Calculations on Be substituting for Zr (Be_Zr) in monoclinic zirconium dioxide in P21/c, No. 14 (charge -1, spin 1/2, about C1 symmetry, nucleus: Zr with 7 O at 2.05 to 2.21 Å, 2.2 Å from the atom with the most spin) with DD-PBE0 on HSE06 geometries (remark: this charge is never the stable one) yield an e²qQ/h (⁹¹Zr) of -29.9 MHz and an atomic spin population (Voronoi partitioning) of -0.015 electrons.